DFT results

Formula	Space group	System	Method	Remark	Result
Si0.5Ge0.5(100) surface with OH on the dimer Si and H on the dimer Ge, in a zigzag pattern along each row	-	gain peak (mostly the antisymmetric Si-O stretch of O bonded to two Si) in the infrared difference spectrum (after less before, reacting groups only, field normal to the surface, 20 cm-1 line width) of the step O-H* + SiMe3(NMe2) → O-SiMe3* + HNMe2, 1.2 nm² cell	r2SCAN+rVV10	not checked against measurements; one random arrangement of the alloy; the product may have lower forms	IR intensity gain per cell, expressed as a single line of equal peak height 190 km/mol
low-cristobalite SiO2(101) carrying 4.9 single (Q³) SiOH groups per 100 Å²	-	reaction O-SnCl3* + NH3 → O-SnCl2(NH2)* + HCl (co-reactant's ligand exchange; following O-H* + SnCl4 → O-SnCl3* + HCl; the grafted Sn is bonded to one O of the surface), 1.63 nm² cell	rev-vdW-DF2//r2SCAN+rVV10	not checked against measurements	reactant adsorption energy (negative if bound) -1.27 eV; reaction energy from separated reactants to separated products 0.46 eV; reaction energy at the best site found, after byproduct desorption and relative to the separated reactants 0.40 eV; relative energy of the adsorbed product state before desorption (separated reactants = 0) -0.02 eV; volatile by-product desorption energy 0.49 eV
the reaction COOH* → COH* + O* on Rh(100)	-	-	r2SCAN+rVV10//rev-vdW-DF2	not checked against measurements	energy change of the surface reaction, each species adsorbed on its own 0.03 eV
In-Ga-Zn oxide (amorphous, 2:3:1 metal atomic ratio)	-	O atom (bonded to 1 In and 2 Ga; 2.73 Å from the defect) (the higher in shift of 2 such) at an O vacancy holding two H (charge +2; as one H on metal and a hydroxyl; the missing O was bonded to 1 In, 2 Ga and 1 Zn; nearest metals Ga at 1.8 Å, Ga at 2.3 Å, In at 2.4 Å, Zn at 2.8 Å and Ga at 3.4 Å)	r²SCAN	not checked against measurements; a learned potential made the glass; without the cell's charged background, about 0.2 eV higher per unit of positive charge; with the core hole its sign may differ	ΔEB(O 1s, initial state) with respect to the pristine-film O average -0.31 eV; initial-state chemical shift of the O 1s XPS binding energy from the same atom's defect-free value 0.23 eV
clean rutile TiO2(110) slab	-	ordered monolayer of the thiol C6H5F9S (R-SH → RS* + H*, R = 1H,1H,2H,2H-perfluorohexyl, H* on a surface anion), 2.61 molecules per nm², 1 per cell	r2SCAN+rVV10 on rev-vdW-DF2 geometries	not checked against measurements; sensitive to the slab's thickness	per-molecule reaction energy ΔEr (from the uncoated surface and gaseous reactant, ΔEr < 0 favorable) -1.45 eV
additional F atom in a-Ti42C17N41	-	in one cell, at the highest saddle of the easiest endless path, with nearby atoms Ti 2.05, Ti 2.13, Ti 2.28, Ti 2.36 Å away, without zero-point energy	RPBE on rescaled r2SCAN geometries	not checked against measurements; for H in metallic glasses such barriers are mostly above the measured ones; a learned potential made the glass	permeability activation energy EΦ per atom referenced to F2(g) -1.50 eV
wurtzite AlN	P63mc	Ge on Al's site next to Sc on Al's site, in its lowest form at each charge	HSE	its two charges lie on unlike sites or axes; not checked against measurements	defect level E(+1/-1) − Ev, hydrostatic strain with ΔV/V₀ = -1.5% 4.681 eV; defect level E(+1/-1) − Ev, hydrostatic strain with ΔV/V₀ = +1.5% 4.541 eV; thermodynamic transition level ε(+1/-1) relative to the valence band maximum under -2% biaxial strain in the (001) plane 4.837 eV; thermodynamic transition level ε(+1/-1) relative to the valence band maximum under +2% biaxial strain in the (001) plane 4.367 eV; (+1/-1) charge transition level above the VBM at -1% strain under uniaxial stress along [100], most favorable defect orientation 4.655 eV; (+1/-1) charge transition level above the VBM at +1% strain under uniaxial stress along [100], most favorable defect orientation 4.564 eV
bixbyite In2O3	Ia-3	Zn on In's site next to a vacancy of In, on the In site with 6 O neighbours at a mean 2.18 Å and the In site with 6 O neighbours at a mean 2.19 Å, net spin 3 μB at charge +1 and 2 μB at charge 0	r²SCAN	the same atoms are lower as another defect; the spin is unsure; this method missed its lab check	trap level Et − Ev (+/0) 0.26 eV; trap depth Ec − Et (+/0) 1.41 eV
bare monoclinic HfO2(-111)	-	C atom (in CH3S; bonded to 3 H and S) of reacted MeSH (split into CH3S (on Hf) and H (on O)), coverage 0.76 per nm²	HSE06 ΔSCF on r2SCAN+rVV10 geometries	not checked against measurements; other products may be lower	core-level C 1s binding-energy shift (relative to C bonded to 3 H and S in gaseous MeSH) -1.44 eV
oxygen interstitial near the interface between orthorhombic Hf0.5Zr0.5O2(100) and amorphous Al2O3	-	4.4 Å into the amorphous Al2O3 from interface 1, bonded to 3 Al at charge 0, bonded to 3 Al at charge -2, Fermi level at the VBM of orthorhombic Hf0.5Zr0.5O2, against O2 molecules	r²SCAN	one site in one model; not converged with the cell's size; its depth differs with its charge; not checked against measurements	E^f (q = -2) 4.12 eV
[Rh(NH3)3(H2O)3]³⁺(aq)	-	octahedral, singlet	ωB97M-V/SMD//B3LYP-D4 with no outer waters	-	Wiberg bond index between Rh and coordinated ammonia 0.52; min. Rh–O(aqua) Wiberg bond order (WBO) 0.27; maximum Rh–OH₂ Wiberg bond index 0.28
gas-phase conversion of MoOCl3 to MoO(SiCl3)Cl2 via silylation by Si2Cl6 with release of SiCl4	-	-	transition-state theory with Eckart tunneling on PW6B95-D3(BJ)//ωB97X-D3(BJ)	not checked against measurements	base-10 logarithm of the limiting high-pressure rate constant k∞ in cm³ molecule⁻¹ s⁻¹ at 100 °C -37.7; base-10 logarithm of the limiting high-pressure rate constant k∞ in cm³ molecule⁻¹ s⁻¹ at 200 °C -33.2; base-10 logarithm of the limiting high-pressure rate constant k∞ in cm³ molecule⁻¹ s⁻¹ at 300 °C -30.2; base-10 logarithm of the limiting high-pressure rate constant k∞ in cm³ molecule⁻¹ s⁻¹ at 400 °C -28.1